{"compound": "Nb2V3Ge", "space_group": "R-3m", "method": "r2SCAN", "mean Bader charge on niobium atoms [e]": 0.46, "mean Bader charge on vanadium atoms [e]": 0.14, "mean Bader charge on germanium atoms [e]": -1.32}
{"compound": "Cs3PmEr2S6", "space_group": "C2/m", "method": "r²SCAN+rVV10", "mean Bader charge on cesium atoms [e]": 0.79, "mean Bader charge on promethium atoms [e]": 1.96, "mean Bader charge on erbium atoms [e]": 1.98, "mean Bader charge on sulfur atoms [e]": -1.38}